Within r²SCAN, a freestanding sheet of SnMgS2 (+4% uniaxial strain along a shortest lattice vector, other dimensions held) (remark: doubtful) is found to have an ionization potential (IP) of 6.33 eV.
Within LDA, a freestanding sheet of SnGeSeTe (remark: doubtful) is found to have an ionization potential (IP) of 4.14 eV.